Simulation summary

Q: What does HSE give for a Br-on-O substitution (Br_O) in tetragonal BaTiO₃ (space group #99) (1b site, CN = 2 (Ti), d_avg = 2.05 Å) (remark: the perfect host is probably unstable at 0 K)?
A: The Br–Ti nearest-neighbour bond length for charge +1 is 2.44 Å, the Br off-site displacement, q = +1 is 0.09 Å, the Br–Ti nearest-neighbour bond length for charge 0 is 2.44 Å and the Br off-site displacement, q = 0 is 0.10 Å.